{"formula": "Ba3FeO5", "sg": "#69", "xc": "HSE06", "largest absolute integrated magnetization in any Fe atomic sphere [μ_B]": 3.07, "largest absolute integrated magnetization in any O atomic sphere [μ_B]": 0.20}
{"formula": "Ba4YPt3O12", "sg": "#12", "xc": "HSE06", "largest absolute integrated magnetization in any Pt atomic sphere [μ_B]": 0.14, "largest absolute integrated magnetization in any O atomic sphere [μ_B]": 0.11}
{"formula": "Ra2CuCl6", "sg": "#14", "xc": "HSE06", "largest absolute integrated magnetization in any Cu atomic sphere [μ_B]": 0.67}
{"formula": "CoFeSbO6", "sg": "P-31c", "xc": "HSE06", "largest absolute integrated magnetization in any Fe atomic sphere [μ_B]": 4.11, "largest absolute integrated magnetization in any Co atomic sphere [μ_B]": 1.04}
{"formula": "FeTe6O13", "sg": "#2", "xc": "HSE06", "largest absolute integrated magnetization in any Fe atomic sphere [μ_B]": 3.49}
{"formula": "Cs3Co2F9", "sg": "#15", "xc": "HSE06", "largest absolute integrated magnetization in any Co atomic sphere [μ_B]": 3.12, "largest absolute integrated magnetization in any F atomic sphere [μ_B]": 0.16}
{"formula": "RbCrI3", "sg": "#15", "xc": "HSE06", "largest absolute integrated magnetization in any Cr atomic sphere [μ_B]": 3.70}
{"formula": "MgVO2", "sg": "#166", "xc": "HSE06", "largest absolute integrated magnetization in any V atomic sphere [μ_B]": 2.18}
{"formula": "NaLi3CoTeO6", "sg": "#5", "xc": "HSE06", "largest absolute integrated magnetization in any Co atomic sphere [μ_B]": 2.62}
{"formula": "Fe4O3F5", "sg": "Imm2", "xc": "HSE06", "largest absolute integrated magnetization in any Fe atomic sphere [μ_B]": 3.97, "largest absolute integrated magnetization in any O atomic sphere [μ_B]": 0.20}
{"formula": "C4H6CuO6", "sg": "#14", "xc": "HSE06", "largest absolute integrated magnetization in any Cu atomic sphere [μ_B]": 0.77}
{"formula": "Cu2PtBr5", "sg": "P1", "xc": "HSE06", "largest absolute integrated magnetization in any Pt atomic sphere [μ_B]": 0.30}
{"formula": "Sr2ScAs2", "sg": "#72", "xc": "HSE06", "largest absolute integrated magnetization in any Sc atomic sphere [μ_B]": 0.48}
{"formula": "RbCaTiBr6", "sg": "#15", "xc": "HSE06", "largest absolute integrated magnetization in any Ti atomic sphere [μ_B]": 0.88}
{"formula": "CsAg2TiCl8", "sg": "P-1", "xc": "HSE06", "largest absolute integrated magnetization in any Ag atomic sphere [μ_B]": 0.20, "largest absolute integrated magnetization in any Cl atomic sphere [μ_B]": 0.17}
{"formula": "MoOF", "sg": "#12", "xc": "HSE06", "largest absolute integrated magnetization in any Mo atomic sphere [μ_B]": 1.68}